Computed values

wz-GaN:Zn,Hf with 8.33% Zn and 8.33% Hf as percentages of all cation sites, ε = +2% (biaxial), (0001) film, Ga<sub>40</sub>Zn<sub>4</sub>Hf<sub>4</sub>N<sub>48</sub> SQS supercell, collective wurtzite-to-wurtzite inversion via the layered-hexagonal geometry
functional: r2SCAN
remark: not checked against measurements
ferroelectric switching energy barrier: 362.1 meV per formula unit
energy of the switched state relative to the initial state, with the dopant sites unchanged: -0.5 meV per formula unit
P<sub>s</sub> = ΔP/2 along the c axis: 118.8 μC/cm2